With DFT-r2SCAN, we obtain for La2ZnGa in P4/mmm, #123 (remark: metallic, and in good metals electrons carry most of the heat) a bulk over shear modulus of 1.98, a longitudinal sound speed of 3.64 km/s, a transverse sound speed of 2.00 km/s, a mean sound speed of 2.23 km/s, a Debye temperature of 222 K and a minimum lattice thermal conductivity of 0.48 W/(m K).
Calculations on Ba2Mn2Sb2O in P63/mmc with r²SCAN+rVV10 yield a bulk over shear modulus of 1.63, a longitudinal sound speed of 3.99 km/s, a transverse sound speed of 2.32 km/s, a mean sound speed of 2.57 km/s, a Debye temperature of 255 K and a minimum lattice thermal conductivity of 0.53 W/(m K).
Calculations on Sr2LaWO6 in P-1 with r²SCAN+U yield a bulk over shear modulus of 2.52, a longitudinal sound speed of 5.49 km/s, a transverse sound speed of 2.80 km/s, a mean sound speed of 3.14 km/s, a Debye temperature of 378 K and a minimum lattice thermal conductivity of 1.0 W/(m K).
Calculations on EuAgSeF in P4/nmm, #129 with DFT-r2SCAN yield a bulk over shear modulus of 2.21, a longitudinal sound speed of 3.63 km/s, a transverse sound speed of 1.93 km/s, a mean sound speed of 2.15 km/s, a Debye temperature of 237 K and a minimum lattice thermal conductivity of 0.57 W/(m K).
Calculations on Ca8P2N3 in C2/m, #12 with DFT-r2SCAN yield a bulk over shear modulus of 2.05, a longitudinal sound speed of 6.03 km/s, a transverse sound speed of 3.28 km/s, a mean sound speed of 3.66 km/s, a Debye temperature of 381 K and a minimum lattice thermal conductivity of 0.86 W/(m K).
Calculations on Ti3Fe2Ni in P4/mmm with DFT-r2SCAN (remark: metallic, and in good metals electrons carry most of the heat) yield a bulk over shear modulus of 2.12, a longitudinal sound speed of 6.01 km/s, a transverse sound speed of 3.23 km/s, a mean sound speed of 3.61 km/s, a Debye temperature of 454 K and a minimum lattice thermal conductivity of 1.2 W/(m K).
Calculations on La2MgIrO6 in P21/c, #14 with DFT-r2SCAN yield a bulk over shear modulus of 2.41, a longitudinal sound speed of 5.60 km/s, a transverse sound speed of 2.89 km/s, a mean sound speed of 3.24 km/s, a Debye temperature of 416 K and a minimum lattice thermal conductivity of 1.2 W/(m K).
Calculations on BaCrSbO6 in P312 with r²SCAN+U yield a bulk over shear modulus of 2.53, a longitudinal sound speed of 5.36 km/s, a transverse sound speed of 2.73 km/s, a mean sound speed of 3.05 km/s, a Debye temperature of 371 K and a minimum lattice thermal conductivity of 1.0 W/(m K).